r2SCAN, initial state alone predicts that B2 MgRh (element: Rh) has a mean initial-state estimate of the Rh 3d5/2 binding energy of 305.64 eV and a range of the initial-state estimates of Rh 3d5/2 over the sites of 0.00 eV.
r2SCAN, initial state alone predicts that BaRh$_{2}$P$_{2}$ (No. 139) (element: Rh) has a mean initial-state estimate of the Rh 3d5/2 binding energy of 307.71 eV and a range of the initial-state estimates of Rh 3d5/2 over the sites of 0.00 eV.
r2SCAN, initial state alone predicts that RhZn (Pm-3m) (element: Rh) has a mean initial-state estimate of the Rh 3d5/2 binding energy of 305.93 eV and a range of the initial-state estimates of Rh 3d5/2 over the sites of 0.00 eV.